{"formula": "ordered Hf0.5Zr0.5TiAs", "sg": "I4mm, no. 107", "case": "at 10 GPa", "xc": "MACE-MPA-0 (machine-learned potential)", "remark": "without LO-TO splitting", "highest zone-center phonon frequency [cm-1]": 343}
{"formula": "AgInMn2Te4", "sg": "I-42m, no. 121", "case": "under biaxial strain of +0.75% in the (001) plane", "xc": "MACE-MPA-0+D3(BJ) (machine-learned potential)", "remark": "without LO-TO splitting", "highest zone-center phonon frequency [cm-1]": 176}